DFT results

With DFT-PBEsol, we obtain for the (4 3 -1) surface of MoSi2 (C11b structure, unreconstructed, vicinal to (110), third lowest-energy edge termination in PBEsol at midway chemical potentials, whose least coordinated atom is Mo with 5 neighbours, with 1 fewer Si atom per period than the crystal and its terraces would have) (remark: not checked against measurements) a vacuum work function of 4.0 eV. Calculations on the reaction O-H* + AlEt3 → O-AlEt2* + C2H6 (first ligand exchange) on hydroxylated ZrO2 (monoclinic) (001), 7.5 bridging OH/nm^2 (A = 1.07 nm² per surface cell) with r²SCAN+rVV10 yield a zero-point energy correction to the activation energy from the adsorbed state of -0.08 eV, a ZPE correction to the transition state energy, referenced to the separated reactants of -0.05 eV, a zero-point energy correction to the adsorption energy before reaction of 0.04 eV and a zero-point energy correction to the reaction energy from the separated reactants to the separated products of 0.04 eV. With RPBE on r²SCAN+rVV10 geometries, we obtain for the short-circuited IrO2(100)/wz-AlN(0001)/IrO2(100) heterostructure with each electrode terminated by its O plane (single-domain slab with 8 cation planes, rutile-structured IrO2 strained to match it) (remark: the same calculation in r2SCAN+rVV10 missed its lab check; an electrode reconstructed; an interface reacted; includes any change in the interface's bonding) a Δφ_Bn on switching P from pointing toward the electrode to pointing away from it of 0.25 eV. With ωB97M-V//ωB97X-D3(BJ), we obtain for the reaction AsH3(g) + e⁻ → AsH2(g) + H⁻(g) (remark: not checked against measurements) a 0 K thermochemical threshold energy of 2.33 eV. Calculations on gaseous NbCl5(PH3) (name: pentachloro(phosphine)niobium) with ωB97X-D3(BJ) yield a Hirshfeld charge q(Nb) of 0.66 e, a min. signed Hirshfeld charge on one Cl atom of -0.19 e, a most positive stockholder (Hirshfeld) charge of any Cl atom of -0.14 e and a phosphine ligand charge (Hirshfeld) of 0.23 e. With harmonic transition-state theory on optB88-vdW//rev-vdW-DF2, we obtain for CH3CH2C(O)CHCCHC* → CH3CH2C(O)CHCCC* + H* on Ir(211) (remark: the same calculation in rev-vdW-DF2 missed its lab check on barriers) a log10 of the forward rate constant in s⁻¹ at 200 °C of 4.2, a log10 of the forward rate constant in s⁻¹ at 300 °C of 5.9, a log10 of the forward rate constant in s⁻¹ at 400 °C of 7.1 and a log10(k_rev/s⁻¹) at 300 °C, per site at unit coverages of 5.7. With r²SCAN + a Boltzmann size-effect model, we obtain for B2 ScRu (Pm-3m) ((110) top surface, current in that plane and perpendicular to [001], single crystal with fully diffuse surfaces) (remark: not checked against measurements; its bulk resistivity comes from a calculation that missed its lab check) an electrical resistivity as a 5 nm thin film at 295 K of 17.7 micro-ohm cm, an electrical resistivity as a 10 nm thin film at 295 K of 12.2 micro-ohm cm and an electrical resistivity as a 20 nm thin film at 295 K of 9.30 micro-ohm cm. Calculations on Ir_2/ML-MoSe2 (ML = monolayer) (unreacted adsorbed state) with rev-vdW-DF2 (remark: the same calculation in r2SCAN+rVV10 missed its lab check; rests on an intact structure that is metastable against reacting with the surface; the flat form isn't level) yield an energy of the heaped or upright form less the flat-lying form of -0.05 eV.